First-principles data

Q: What does DFT-r2SCAN give for PdCaSi₃ (#107)?
A: The calculated bandgap energy is 0.00 eV.

Q: What does DFT-r2SCAN give for PdLiS (#129)?
A: The largest atomic magnetic moment is 0.65 μ_B, the spontaneous magnetization is 0.24 T, the absolute DOS spin polarization at EF is 77 % and the energy of the lowest non-ferromagnetic order relative to the ferromagnetic state is 5.6 meV per magnetic atom.